{"compound": "Hf₇TiC₆N₂", "space_group": "Cm", "method": "HSE06 hybrid DFT", "density of states within about 0.4 eV of the Fermi level [states/eV per atom]": 0.118}
{"compound": "MnGaGe (100) surface", "space_group": "I4/mmm", "system": "slab thickness = 7.8 Å", "method": "DFT (PBEsol)", "work function [eV]": 4.64}
{"compound": "silver aluminium oxide (AgAlO₂)", "space_group": "Pna2₁", "system": "P_{O} (3-fold site), site fraction 1/16", "method": "HSE06 hybrid DFT", "lattice constant a [Å]": 5.399, "lattice constant b [Å]": 7.105, "lattice constant c [Å]": 5.571, "mean distance from the doped site to its 2 nearest neighbours [Å]": 2.323, "change in volume per atom [%]": 3.858}
{"compound": "AuO (110) surface", "space_group": "I4₁/a", "system": "slab thickness = 9.6 Å", "method": "DFT (PBEsol)", "ionization energy [eV]": 6.23}